{"formula": "wurtzite AlN", "sg": "No. 186", "case": "S incorporated on the N sublattice adjacent to Zr incorporated on the Al sublattice, charge +1, spin 1/2, about Cs symmetry, nucleus: Al with 4 N at 1.86 to 1.96 Å, 2.84 Å from the atom with the most spin", "xc": "r²SCAN on HSE06 geometries", "remark": "the isotropic part lacks core polarization", "²⁷Al isotropic hyperfine coupling constant [MHz]": 18.7, "b(²⁷Al) = (A_∥ − A_iso)/2 [MHz]": 0.52}